Calculations on an O vacancy near the SiO2/4H-SiC(11-20) interface (within a-SiO2, 2.0 Å beyond interface 1, first shell of 2 Si) with HISS (remark: one site in one model; a metastable level in HSE06; the defect moves or rebonds away from this site; a nearby site is lower; a lower state of another sort isn't counted; the carrier is trapped on other atoms nearby; not converged with the cell's size; the same calculation in HSE06 missed its lab check) yield a (-1/-2) charge transition level above the VBM of 4H-SiC of 2.33 eV.